{"compound": "bare Mo(110)", "system": "3-hexyne adsorbed, 1.12 nm² cell, gas at 10 Pa", "method": "transition-state theory on optB88-vdW//r2SCAN+rVV10", "remark": "not checked against measurements", "log10 θeq of the intact molecule at 250 °C, neglecting reactions": 0.0}
{"compound": "ScSi", "space_group": "Cmcm", "system": "jump of one host Sc atom into a neighboring Sc vacancy, 3.31 Å jump with fractional vector 0, 0.28, -0.5", "method": "PBEsol + a wind-force scattering model", "remark": "the same calculation in r2SCAN missed its lab check; its sign is often wrong in transition metals", "wind effective charge–resistivity product K for current along the hop direction (negative if the atom is pushed with the electrons) [μΩ cm]": -136}
{"compound": "Y-doped rutile TiO2 with 2 Y replacing Ti and 1 O vacancy per 8 formula units", "system": "+2% biaxially strained (110) film, most stable arrangement identified, orthorhombic Imm2, axes as in ideal rutile, taking a ≤ b, single-domain state at constant strain and 0 K", "method": "DFT-PBEsol", "remark": "the same calculation in r2SCAN+rVV10 missed its lab check; for one orientation of the dopants; undoped rutile TiO2 comes out much too soft", "smallest eigenvalue of the static dielectric tensor": 14.3, "second-largest principal static dielectric constant": 61.2, "largest eigenvalue of the static dielectric tensor": 100}
{"compound": "monoclinic zirconium(IV) oxide", "space_group": "P2_1/c", "system": "complex of hydrogen at an interstitial site and hydrogen at an interstitial site (H_i–H_i), charge 0, C1 symmetry, local vibrational mode: the 4th highest of 4, mainly a rattling of the whole H2 molecule", "method": "DFT (r2SCAN)", "proportion of the vibrational mode's kinetic energy carried by the other atom of the defect's H pair": 0.57, "kinetic energy distribution (KED) fraction for one of the two H atoms in the defect": 0.37}
{"compound": "the reactant complex of the gas-phase reaction MoO2Br2 + Si(OOH)(OSiH3)3 → MoO(OOSi(OSiH3)3)(OH)Br2", "system": "singlet; second reactant: a molecular model of a hydroperoxide; surface modeled: silica", "method": "ωB97X-D3(BJ)", "entropy relative to the separated reactants at 298 K and 1 bar [J/(mol K)]": -200.4, "length of the additional Mo-O bond between the two reactants [Å]": 2.55, "MBO(Mo–O) for the additional bond between reactants 1 and 2": 0.14, "Σq_Hirshfeld (atoms of reactant 1) [e]": 0.03}
{"compound": "gas-phase reaction SiCl3(NHMe) → SiHCl3 + HN=CH2", "method": "r2SCAN-D4//PBE0-D3(BJ)", "remark": "not checked against measurements", "ΔH‡_298K for a single step [kJ mol⁻¹]": 318.3}
{"compound": "the aqueous equilibrium [Cu(H2O)6]²⁺ + C2F3O2⁻ ⇌ [Cu(C2F3O2)(H2O)5]⁺ + H2O", "system": "ligand, in any protonation state: trifluoroacetate", "method": "r2SCAN-D4/SMD//B3LYP-D4 with 12 explicit outer waters", "remark": "the same calculation in ωB97M-V/SMD missed its lab check; the method's mean absolute error on like measurements is 1.9 log units", "log₁₀ K_bind (25 °C)": 3.2}
{"compound": "elementary step CH3N(C)CH2CH(CH3)O* + * → CH3N(C)CH2CH(CH2)O* + H* on Ni(111)", "method": "harmonic transition-state theory on RPBE//rev-vdW-DF2", "log10(kf/s⁻¹) at 200 °C": -1.4, "log10(kf/s⁻¹) at 300 °C": 1.0, "log10(kf/s⁻¹) at 400 °C": 2.8, "common logarithm of the rate constant of the back reaction in s⁻¹ per site, at 300 °C and unit coverages": 7.3}